BiInS3 (Pnma, orthorhombic), carriers: electrons
functional: DFT-HSE06
me* (HSE06, lightest direction): 0.33 m_e
HSE06 electron effective mass along the heaviest direction: 1.31 m_e
assured conduction-band density of states effective mass at the HSE06 level: 0.62 m_e
HSE06 Fermi surface complexity factor for electrons: 1.1
assured HSE06 conduction-band complexity factor: 1.1
minimum vertical separation between the two lowest conduction bands near the CBM (HSE06): 0.45 eV

ScGeTe3 (R-3, rhombohedral), carriers: electrons
functional: DFT-HSE06
me* (HSE06, lightest direction): 0.43 m_e
assured conduction-band density of states effective mass at the HSE06 level: 2.94 m_e
HSE06 Fermi surface complexity factor for electrons: 9.6
assured HSE06 conduction-band complexity factor: 9.6
minimum vertical separation between the two lowest conduction bands near the CBM (HSE06): 0.77 eV
minimum vertical separation between the two lowest conduction bands near the CBM (HSE06, up to 5 eV): 0.77 eV

TiSnS3 (Pnma), carriers: electrons
functional: DFT-HSE06
me* (HSE06, lightest direction): 0.37 m_e
HSE06 electron effective mass along the heaviest direction: 8.35 m_e
assured conduction-band density of states effective mass at the HSE06 level: 2.98 m_e
HSE06 Fermi surface complexity factor for electrons: 5.3
assured HSE06 conduction-band complexity factor: 5.2
minimum vertical separation between the two lowest conduction bands near the CBM (HSE06): 0.00 eV

orthorhombic GeS (Pnma), carriers: electrons
functional: DFT-HSE06
me* (HSE06, lightest direction): 0.10 m_e
HSE06 electron effective mass along the heaviest direction: 0.75 m_e
assured conduction-band density of states effective mass at the HSE06 level: 0.20 m_e
HSE06 Fermi surface complexity factor for electrons: 1.5
assured HSE06 conduction-band complexity factor: 1.5
minimum vertical separation between the two lowest conduction bands near the CBM (HSE06): 1.29 eV

HfSe2S (P21/m, monoclinic), carriers: electrons
functional: DFT-HSE06
me* (HSE06, lightest direction): 0.10 m_e
HSE06 electron effective mass along the heaviest direction: 4.41 m_e
assured conduction-band density of states effective mass at the HSE06 level: 1.08 m_e
HSE06 Fermi surface complexity factor for electrons: 7.7
assured HSE06 conduction-band complexity factor: 7.7
minimum vertical separation between the two lowest conduction bands near the CBM (HSE06): 0.14 eV

Cd5Te4S (R3m), carriers: both
functional: DFT-HSE06
me* (HSE06, lightest direction): 0.12 m_e
HSE06 electron effective mass along the heaviest direction: 0.15 m_e
assured conduction-band density of states effective mass at the HSE06 level: 0.13 m_e
HSE06 Fermi surface complexity factor for electrons: 0.9
assured HSE06 conduction-band complexity factor: 0.9
minimum vertical separation between the two lowest conduction bands near the CBM (HSE06): 1.08 eV

InS (C2/m, monoclinic), carriers: electrons
functional: DFT-HSE06
me* (HSE06, lightest direction): 0.21 m_e
HSE06 electron effective mass along the heaviest direction: 0.64 m_e
assured conduction-band density of states effective mass at the HSE06 level: 0.60 m_e
HSE06 Fermi surface complexity factor for electrons: 2.3
assured HSE06 conduction-band complexity factor: 2.3
minimum vertical separation between the two lowest conduction bands near the CBM (HSE06): 1.51 eV

ScInSe2 (R-3m), carriers: both
functional: DFT-HSE06
me* (HSE06, lightest direction): 0.74 m_e
HSE06 electron effective mass along the heaviest direction: 0.98 m_e
assured conduction-band density of states effective mass at the HSE06 level: 1.92 m_e
HSE06 Fermi surface complexity factor for electrons: 3.2
assured HSE06 conduction-band complexity factor: 3.2
minimum vertical separation between the two lowest conduction bands near the CBM (HSE06): 0.18 eV

Ca16Zr6TiSn9N32 (C2/m, monoclinic), carriers: electrons
functional: DFT-HSE06
me* (HSE06, lightest direction): 0.31 m_e
HSE06 electron effective mass along the heaviest direction: 0.61 m_e
assured conduction-band density of states effective mass at the HSE06 level: 1.07 m_e
HSE06 Fermi surface complexity factor for electrons: 3.5
assured HSE06 conduction-band complexity factor: 3.5
minimum vertical separation between the two lowest conduction bands near the CBM (HSE06): 0.00 eV